Calculated properties

Within HISS, an Ag-on-Ga substitution in D019 Fe₃Ga (1 out of 6) is found to have a density of states within about 0.4 eV of the Fermi level of 0.286 states/eV per atom, a spin polarisation near the Fermi level of -33.06 %, a net spin moment of the cell of 50.72 μB and a largest spin moment on one atom of 3.012 μB. Within WC, a neutral Ag-on-Mg antisite defect in Mg₂Sc₃Ag₃ in P-1 (32-site supercell) is found to have a density of states within about 0.4 eV of the Fermi level of 0.875 states/eV per atom.